Simulation summary

formula  case  functional  remark  result
indium phosphide (InP)  Na interstitial (Na(i)), q = +1, without phonon-carrier scattering  r2SCAN + T-matrix and Boltzmann transport  this method missed its lab check on dopants that give free carriers; the defect's scattering is probably a little low  defect concentration giving Δκ_L/κ_L,0 = −10% at room temperature 8.3e+18 cm^-3; defect concentration giving Δκ_L/κ_L,0 = −50% at room temperature 1.3e+20 cm^-3
polar orthorhombic (Pca21) ZrO2  (101) film at -1% biaxial strain, uniform polarization reversal with oxygen crossing the cation planes, through Pbcm  GGA-PBEsol  not checked against measurements  polarisation switching barrier 127.4 meV per formula unit; half the switched polarization along c 65.1 μC cm⁻²